According to r2SCAN, Fr3WAsSe3 (space group Pnma) has a modulus of rigidity of 4 GPa and a Young's modulus of 12 GPa. At the r2SCAN level, Mn3In2Te3O18 (space group R32) shows a modulus of rigidity of 67 GPa and a Young's modulus of 173 GPa. According to r2SCAN, FeCoB8 (space group Pmn2_1) has a modulus of rigidity of 187 GPa and a Young's modulus of 456 GPa. According to r2SCAN+U, Ba4Cu3O6Se (space group Im-3m) has a modulus of rigidity of 50 GPa and a Young's modulus of 129 GPa. According to r2SCAN, Nb11VB23H (space group P1) has a modulus of rigidity of 222 GPa and a Young's modulus of 530 GPa. At the r2SCAN level, CoRhGe2 (space group C2/m) shows a modulus of rigidity of 91 GPa and a Young's modulus of 230 GPa. According to r2SCAN, K2NiSb2 (space group Cmcm) has a modulus of rigidity of 11 GPa and a Young's modulus of 28 GPa. According to r2SCAN+rVV10, GdSb17As6TeS35 (space group P1) has a modulus of rigidity of 15 GPa and a Young's modulus of 37 GPa.